Calculated properties

At the r2SCAN level, orthorhombic GaTa₃C (Cmcm, No. 63) shows a density of 14.23 g/cm³, an energy above competing phases of 4 meV/atom, a cohesive energy of 7.42 eV/atom and a states at Fermi level of 0.38 per eV per atom.

According to r²SCAN+rVV10, C4P2F12 (P-1) has a density of 2.42 g/cm³, an energy above competing phases of 632 meV/atom and a cohesive energy of 4.23 eV/atom.

At the r2SCAN level, tetragonal GaZrRh₂ (I4/mmm, No. 139) shows a density of 9.82 g/cm³, an energy above competing phases of -63 meV/atom, a cohesive energy of 5.80 eV/atom and a states at Fermi level of 0.26 per eV per atom.

According to r²SCAN+rVV10, monoclinic C₂S₄O₆F₄ (P2₁/c, No. 14) has a density of 2.42 g/cm³, an energy above competing phases of 517 meV/atom and a cohesive energy of 3.82 eV/atom.

According to r2SCAN, A-site-ordered perovskite ThMn₄Cu₃O₁₂ has a density of 7.02 g/cm³, an energy above competing phases of 3 meV/atom, a cohesive energy of 5.23 eV/atom and a states at Fermi level of 0.21 per eV per atom.

According to r2SCAN, orthorhombic NiFe₃ (Cmmm, No. 65) has a density of 8.18 g/cm³, an energy above competing phases of 38 meV/atom, a cohesive energy of 4.69 eV/atom and a states at Fermi level of 0.71 per eV per atom.

According to r2SCAN, tetragonal Ga₅CoDy (P4/mmm, No. 123) has a density of 8.04 g/cm³, an energy above competing phases of -4 meV/atom and a states at Fermi level of 0.25 per eV per atom.

According to r2SCAN, CaTeO4 (Pbcn) has a density of 4.63 g/cm³, an energy above competing phases of -49 meV/atom and a cohesive energy of 4.58 eV/atom.

At the r2SCAN level, V2GaN (P63/mmc) (no spin) shows a density of 6.69 g/cm³, a cohesive energy of 5.10 eV/atom and a states at Fermi level of 0.756 per eV per atom.

At the r2SCAN level, hexagonal PdMnGe (P6̄2m, No. 189) shows a density of 8.42 g/cm³, an energy above competing phases of -23 meV/atom, a cohesive energy of 4.14 eV/atom and a states at Fermi level of 0.41 per eV per atom.

According to r2SCAN, orthorhombic Sn₈CoY₄ (Pmm2, No. 25) has a density of 6.98 g/cm³, an energy above competing phases of 27 meV/atom, a cohesive energy of 4.20 eV/atom and a states at Fermi level of 0.42 per eV per atom.

According to r2SCAN, tetragonal Cu₄Pt₅ (I4/mmm, No. 139) has a density of 16.44 g/cm³, an energy above competing phases of 56 meV/atom, a cohesive energy of 5.01 eV/atom and a states at Fermi level of 0.55 per eV per atom.